Y3Ag3In8 in Immm by r2SCAN → ⟨q_Bader⟩(Y) 1.56 e, ⟨q_Bader⟩(Ag) -0.44 e, ⟨q_Bader⟩(In) -0.42 e
Cr1 Rb3 S6 Sc2 in C2/m by r2SCAN → electric field gradient Vzz at Sc 1.08 ×10²¹ V/m², η of the EFG at Sc 0.05, absolute value of eQV_zz/h at the scandium nucleus 5.74 MHz, Sc NQR frequency ν_NQR (highest line) 1.23 MHz, electric field gradient Vzz at Cr -0.31 ×10²¹ V/m², η of the EFG at Cr 0.63
La1 Pd9 Sr2 in P6₃/mmc by r2SCAN → plasma frequency ωp 2.61 eV, √⟨v_F²⟩ 3.02 ×10⁵ m/s, interconnect figure of merit ρλ 23.4 ×10⁻¹⁶ Ω m², minimum unscreened plasma frequency 2.50 eV, ħω_p (max) 2.67 eV, figure of merit ρλ along the optimal transport axis 23.1 ×10⁻¹⁶ Ω m²
Ag3 F8 Np1 in I4/mmm by r2SCAN+U → electron occupation of the 4d subshell per silver atom 9.8, occupied Ag 4d band center relative to the Fermi level -1.01 eV, electron occupation of the 6d subshell per neptunium atom 1.2, occupied Np 6d band center relative to the Fermi level -4.91 eV, electron occupation of the 5f subshell per neptunium atom 3.5, occupied Np 5f band center relative to the Fermi level -1.24 eV
ordered MoSe₁.₅S₀.₅ in P3m1 by HSE06 → calculated E_gap 1.22 eV
Fe2 Ge2 Tb1 in I4/mmm by r2SCAN → K0 114 GPa
La2Pd4GaSn3 in P-4m2 by r2SCAN → interband contribution to ε2 at 0.5 eV 72, interband contribution to ε2 at 0.75 eV 39, interband contribution to ε2 at 1 eV 23, interband contribution to ε2 at 1.25 eV 18, interband contribution to ε2 at 1.5 eV 15, interband contribution to ε2 at 2 eV 12
Sr3Ga4Si2 in C2/m by r2SCAN → density of states at the Fermi energy 0.29 per eV per atom